crystal & case & theory & remark & result \\
\hline
the reaction CH4* → CH3* + H* on Mo(321) & - & harmonic transition-state theory on RPBE//rev-vdW-DF2 & - & lg(k$_{rev}$/s⁻¹) at 300 °C, site-normalised, unit coverages 0.3; reactive sticking coefficient at 300 °C (log10) -8.2 \\
cyclo[CH(SiI$_{3}$)CHCHCHCH]* → cyclo[CH(SiI$_{2}$)CHCHCHCH]* + I* on Si-terminated tetragonal MoSi$_{2}$(112) & - & harmonic transition-state theory on RPBE//rev-vdW-DF2 & the surface itself rearranges; the barrier may be too low, as DFT didn't follow the whole path & lg(k$_{rev}$/s⁻¹) at 300 °C, site-normalised, unit coverages 1.0 \\
reaction TiCpCl3* + Si* → TiCpCl2* + SiCl* on Si-terminated C49-TiSi2(021) (axes a < c < b) & - & harmonic transition-state theory on RPBE//rev-vdW-DF2 & the surface itself rearranges; a lower path, on which other bonds change too, may exist; the barrier may be too low, as DFT didn't follow the whole path & lg(k$_{rev}$/s⁻¹) at 300 °C, site-normalised, unit coverages -3.3 \\
reaction Zn(Me-amd)(C2H5)* → Zn(Me-amd)* + C2H5* on Ru(0001) & Me-amd: N,N'-dimethylacetamidinate & harmonic transition-state theory on optB88-vdW//rev-vdW-DF2 & the same calculation in rev-vdW-DF2 missed its lab check on barriers; no saddle, as the path falls straight to the products; a reactant or product has no intact minimum & lg(k$_{rev}$/s⁻¹) at 300 °C, site-normalised, unit coverages 7.6 \\
reaction Rh(acac)(cod)* → Rh(cod)* + acac* on Rh(111) & acac: acetylacetonate, cod: 1,5-cyclooctadiene & harmonic transition-state theory on RPBE//rev-vdW-DF2 & - & lg(k$_{rev}$/s⁻¹) at 300 °C, site-normalised, unit coverages 8.4; reactive sticking coefficient at 300 °C (log10) -11.4 \\
surface decomposition of WOF$_{3}$* to WF$_{3}$* + O* on the Si termination of tetragonal-phase WSi$_{2}$(112) & - & harmonic transition-state theory on optB88-vdW//rev-vdW-DF2 & the same calculation in rev-vdW-DF2 missed its lab check on barriers; the surface itself rearranges; a much lower path may exist & lg(k$_{rev}$/s⁻¹) at 300 °C, site-normalised, unit coverages 7.1 \\